Simulation summary

Within r²SCAN, N on O's site in amorphous In-Ga-Zn oxide (In:Ga:Zn = 1:1:2) (at an O site originally bonded to Ga at 1.86 Å, Ga at 1.88 Å, Zn at 1.99 Å, Fermi level at the conduction band minimum, against ½N2 and ½O2) (remark: a learned potential made the glass; not checked against measurements, and a related check on crystals missed; a single hole may be bound too weakly; one site in one model) is found to have a ΔEf (charge 0) of 4.40 eV.
adsorbed H atom on O-precovered Ru(0001), O precoverage 11.8 × 10¹⁴ cm⁻² (periodic surface cell of 1.02 square nanometres) was studied in optB88-vdW//rev-vdW-DF2 (remark: the same calculation in rev-vdW-DF2 missed its lab check on clean surfaces), where its formation energy referenced to gas-phase H2 equals -0.07 eV and its shift in adsorption energy vs. the clean surface (positive if weaker) equals 0.49 eV.
Within HSE06 (relaxed in HSE06), amorphous Ga2O3 containing an Cl_i defect (site mean, EF set to the CBM, μ = ½E(Cl2)) (remark: a learned potential made the glass; not checked against measurements) is found to have a ΔEf (charge -1) of -1.18 eV.
F_O in low-density a-InGaZnO4 (5.53 g/cm³) (O site, originally CN = 3 with r(O–Zn) = 1.84, 1.87 Å and r(O–In) = 2.11 Å, EC − EF = 0, w.r.t. ½F2 and ½O2) was studied in HISS (remark: a learned potential made the glass; not checked against measurements; one site in one model; may include the glass's own relaxation; the ion has left its site, so it's more like an interstitial near a neutral vacancy), where its ΔEf (charge -1) equals -0.46 eV.
Within HISS, interstitial O near the interface of amorphous Al2O3 on amorphous InGaZnO4 (5.0 Å into the amorphous Al2O3 from interface 2, bonded to 2 Al + 1 O at charge 0, bonded to 3 Al at charge -2, Fermi level at the VBM of amorphous InGaZnO4, against O2 molecules) (remark: one site in one model; not checked against measurements) is found to have a ΔEf, charge state 0 of 0.60 eV and a ΔEf, charge state -2 of 5.99 eV.
MoO2(HBr)NBr* on the Mo/N-terminated β-Mo2N(001) surface was studied in optB88-vdW//rev-vdW-DF2 (remark: the same calculation in rev-vdW-DF2 missed its lab check), where its ΔE_form, energy zero set by solid Mo and HBr, NH3, H2O and H2 gases equals -4.66 eV.
Within HISS, amorphous indium gallium oxide (1:2 In:Ga) with one O replaced by N (O position with first-shell Ga at 1.89, 2.10 Å and In at 2.21, 2.24 Å in the undefected host, EF at the CB minimum, (1/2)N2 and (1/2)O2 as energy references) (remark: a learned potential made the glass; not checked against measurements, and a related check on crystals missed; a single hole may be bound too weakly; one site in one model) is found to have a ΔEf (charge 0) of 4.62 eV.
H interstitial near the amorphous HfO2/amorphous SiO2 interface (amorphous HfO2 layer, 4.0 Å away from interface 2, bonded to 1 oxygen when the charge is +1 and to 3 hafnium when it is -1, Fermi level at the top of the valence band of amorphous HfO2, with respect to H2 molecules) was studied in HISS (remark: one site in one model; its depth differs with its charge; not checked against measurements), where its ΔEf, charge state -1 equals 5.32 eV.
Within r2SCAN+rVV10//rev-vdW-DF2, SiClF2 adsorbed on Si-terminated TaSi2(10-12) (remark: the same calculation in rev-vdW-DF2 missed its lab check) is found to have a ΔE_form (ref. HF(g), SiH4(g), HCl(g), H2(g)) of -4.26 eV.
Within RPBE//rev-vdW-DF2, CH3CH2O adsorbed on Mo(110) precovered with 5.3 Br per nm² (1.12 nm² cell) (remark: the same calculation in rev-vdW-DF2 missed its lab check on clean surfaces; the layer rearranges into a higher form than its reference, and a lower one may exist) is found to have a ΔE_form with CH4, H2O and H2 gases as the energy reference of 1.66 eV and a shift in adsorption energy vs. the clean surface (positive if weaker) of 0.70 eV.
Ni(cyclo[CCHCHCHCH])(CH2CHCH2) adsorbed on Al/Ni-terminated NiAl(110) precovered with 0.6 Ni(Cp) per nm² (1.64 nm² cell) was studied in rev-vdW-DF2 (remark: this method missed its lab check on clean surfaces), where its E_f [reference phases: Ni(s), CH4(g), H2(g)] equals 8.67 eV.
Within RPBE//rev-vdW-DF2, Ta(N(CH3)2)3 adsorbed on a (110)-oriented, aluminum-terminated Al3Ta substrate (remark: the same calculation in rev-vdW-DF2 missed its lab check) is found to have a formation energy ΔEf with respect to solid tantalum and gaseous CH4, NH3 and H2 of 6.60 eV.
Within HISS, V_Si near the interface of Si0.75Ge0.25 grown pseudomorphically on Si(001) (2.1 Å into the Si0.75Ge0.25 from interface 1, at a site bonded to 4 Si, Fermi level at the VBM of Si0.75Ge0.25, against Si) (remark: one site in one model; not checked against measurements) is found to have a ΔEf, charge state -1 of 5.27 eV and a ΔEf, charge state -2 of 6.22 eV.
Within HSE, oxygen interstitial (O_i) in amorphous Ga-Zn oxide with Ga:Zn = 1:1 (at a site where it rests at charge 0 as a peroxide ion, with O bonded to Zn at 1.99 Å, Ga at 2.01 Å, and O bonded to Ga at 1.89 Å, Fermi level at the conduction band minimum, against ½O2) (remark: a learned potential made the glass; not checked against measurements, and a related check on crystals missed; a single hole may be bound too weakly; one site in one model; includes a lasting rearrangement of the glass) is found to have a ΔEf (charge -1) of -0.06 eV.
a-InGaZnO (In:Ga:Zn = 3:2:1) with one O atom replaced by F (O position with first-shell Ga at 1.88, 1.89 Å and In at 2.25, 2.29 Å in the undefected host, EF at the CB minimum, (1/2)F2 and (1/2)O2 as energy references) was studied in HSE (remark: a learned potential made the glass; not checked against measurements; one site in one model), where its ΔEf (charge +1) equals -0.46 eV.
CH2CHCHC adsorbed on Si-terminated CoSi2(111) was studied in RPBE//rev-vdW-DF2 (remark: the same calculation in rev-vdW-DF2 missed its lab check), where its ΔEf [CH4(g)/H2(g) reference] equals 5.96 eV.
Within r2SCAN+rVV10//rev-vdW-DF2, CH3NHC adsorbed at the Ni-terminated (100) face of δ-Ni2Si, with axes b < a < c (remark: the same calculation in rev-vdW-DF2 missed its lab check) is found to have a ΔE_form with CH4, NH3 and H2 gases as the energy reference of 2.55 eV.
interstitial molecular O2 in amorphous In-Ga-Zn-O with In:Ga:Zn of 1:1:4 (relative to O2 in the gas phase, Fermi level at the CBM, averaged over positions next to voids) was studied in DD-PBE0 (remark: a learned potential made the glass; not checked against measurements, and a related check on crystals missed; without dispersion), where its ΔEf (charge 0) equals 1.00 eV, its ΔEf (charge -1) equals -0.25 eV and its ΔEf (charge -2) equals -0.99 eV.
near-interfacial V_O in an amorphous Al2O3/In3GaZn2O8 bilayer, both layers amorphous (4.2 Å from interface 2 on the amorphous In3GaZn2O8 side, bonded to 3 In atoms, EF at the valence-band top of amorphous In3GaZn2O8, relative to molecular O2) was studied in r²SCAN (remark: one site in one model; the defect moves or rebonds away from this site; not converged with the cell's size; a lower structure may be missing; not checked against measurements), where its ΔEf, charge state +2 equals -0.14 eV.
an O vacancy near the interface of SiO2 on Si(001) under 1.5% biaxial tension (2.7 Å into the amorphous SiO2 from interface 1, site bonded to 2 Si, EF at the VBM of Si, vs. O2 molecules) was studied in HISS (remark: one site in one model; not converged with the cell's size; not checked against measurements), where its ΔEf, charge state +2 equals 9.05 eV.
CHCCHCHCHC/Cu(111) was studied in r2SCAN+rVV10//rev-vdW-DF2 (remark: the same calculation in rev-vdW-DF2 missed its lab check), where its ΔEf [CH4(g)/H2(g) reference] equals 9.25 eV.
interstitial H near the interface of Hf0.5Zr0.5O2/SiO2 on Si(001) (2.0 Å into the amorphous Hf0.5Zr0.5O2 from interface 3, the second interface of SiO2 with Hf0.5Zr0.5O2, bonded to 1 O at charge +1, bonded to 1 Hf + 1 Zr at charge -1, Fermi level at the VBM of Si, against H2 molecules) was studied in r²SCAN (remark: one site in one model; its depth differs with its charge; not checked against measurements), where its ΔEf, charge state -1 equals 0.49 eV.
Within RPBE//rev-vdW-DF2, Ru/Si-terminated CsCl-structured RuSi(110) with adsorbed cyclo[CH(SiI)CHCHCHCH] (remark: the same calculation in rev-vdW-DF2 missed its lab check) is found to have a ΔE_form (ref. HI(g), SiH4(g), CH4(g), H2(g)) of 5.44 eV.
Within HSE06 (relaxed in HSE06), interstitial O in amorphous In-Ga-Zn oxide (In:Ga:Zn = 2:1:1) (at a site where it rests at charge 0 as a peroxide ion, with O bonded to In at 2.25 Å, In at 2.27 Å, In at 2.28 Å, and O bonded to In at 2.15 Å, In at 2.59 Å, Fermi level at the conduction band minimum, against ½O2) (remark: a learned potential made the glass; not checked against measurements, and a related check on crystals missed; one site in one model; a lower form of another sort isn't counted) is found to have a ΔEf (charge -1) of 0.09 eV.
Al(CH3CH(CH2)CH3)Cl bound to the Al termination of RuAl(100) was studied in r2SCAN+rVV10//rev-vdW-DF2 (remark: the same calculation in rev-vdW-DF2 missed its lab check), where its formation energy ΔEf with respect to solid aluminum and gaseous CH4, HCl and H2 equals 0.75 eV.
Within HISS, F_i in a-In-Ga-Zn-O (In:Ga:Zn = 2:2:1) (site where it relaxes to a fluoride ion in charge state -1, d(F–In) = 2.18, 2.46 Å, d(F–Ga) = 2.22 Å, EF = E_CBM, μ_F = ½E(F2)) (remark: a learned potential made the glass; not checked against measurements; one site in one model) is found to have a ΔEf (charge -1) of -3.79 eV.
an O vacancy near the interface of HfO2/SiO2 on Si(001) (3.5 Å into the amorphous HfO2 from interface 2, the first interface of SiO2 with HfO2, at a site bonded to 3 Hf, Fermi level at the VBM of Si, against O2 molecules) was studied in HSE (remark: one site in one model; a nearby site is lower; a lower state of another sort isn't counted; not checked against measurements), where its ΔEf, charge state +1 equals 5.59 eV.
the BHN(C(CH3)(NCH3))(CH3) adsorbate on the Ir(111) slab was studied in rev-vdW-DF2 (remark: this method missed its lab check; some starts fell apart, so it may be short-lived), where its ΔE_form (ref. BH3(g), NH3(g), CH4(g), H2(g)) equals 0.47 eV.
amorphous indium zinc oxide (1:5 In:Zn) with one O replaced by N (mean over sites, EF = E_CBM, vs. ½N2 and ½O2) was studied in HISS (remark: a learned potential made the glass; not checked against measurements, and a related check on crystals missed; a single hole may be bound too weakly), where its ΔEf (charge 0) equals 4.89 eV.
Within r²SCAN, N on O's site in amorphous In-Zn oxide (In:Zn = 1:2) (at an O site originally bonded to Zn at 1.92 Å, Zn at 1.99 Å, Zn at 2.06 Å, In at 2.28 Å, Fermi level at the conduction band minimum, against ½N2 and ½O2) (remark: a learned potential made the glass; not checked against measurements, and a related check on crystals missed; one site in one model) is found to have a ΔEf (charge +1) of 4.24 eV and a ΔEf (charge -1) of 4.09 eV.
Within HSE06 (relaxed in HSE06), amorphous indium gallium oxide (3:1 In:Ga) with one O replaced by F (O site, originally CN = 3 with r(O–Ga) = 1.84, 1.88 Å and r(O–In) = 2.18 Å, EC − EF = 0, w.r.t. ½F2 and ½O2) (remark: a learned potential made the glass; not checked against measurements; one site in one model) is found to have a ΔEf (charge +1) of -0.43 eV and a ΔEf (charge -1) of 1.16 eV.
Ni(CH3N(CH3)CH2C(CH3)O) adsorbed on Ni/Si-terminated NiSi(111) was studied in RPBE//rev-vdW-DF2 (remark: the same calculation in rev-vdW-DF2 missed its lab check), where its ΔE_form, energy zero set by solid Ni and CH4, H2O, NH3 and H2 gases equals 4.97 eV.